Computed values

When tetragonal elemental iodine in I4/mmm (at 2 GPa) is calculated with PBEsol+D3(BJ), the computed band gap is 0.00 eV. In the lab, I (Cmce) at ambient pressure shows a band gap of 1.3 eV.
We ran HSE06 hybrid DFT on trigonal Sn3Br4I2 in P-3m1 (+1% biaxial strain in the (0001) plane) and found that its computed band gap is 2.63 eV.
When tetragonal Sc2Ti2BiSb in I4mm is calculated with r²SCAN+rVV10, the N(E) within ~0.2 eV of E_F is 1.092 states/eV per atom.
We ran OFR2 on trigonal V2Pt2Se5Te3 in P3m1 (remark: doubtful: it includes the strain energy of another functional's geometry) and found that its formation enthalpy is -0.49 eV per atom.
When SrPdSi2 in Cmcm is calculated with HSE06 hybrid DFT, the formation enthalpy is -0.64 eV per atom.
When tetragonal BaTi2SnO6 in P4/mmm is calculated with TASK, the computed band gap is 2.11 eV.
We ran r2SCAN meta-GGA on Ba2CdPb7 in P-4m2 (on the lattice of Ba2CdIn7) and found that its average nearest-neighbor distance ⟨d_NN⟩ is 3.070 angstrom and its average first-shell bond length around the Pb site is 2.956 angstrom.
When tetragonal SrMnAs in P4/nmm (at 4.5 GPa) is calculated with BLYP, the magnetic moment is 0.67 Bohr magnetons per atom.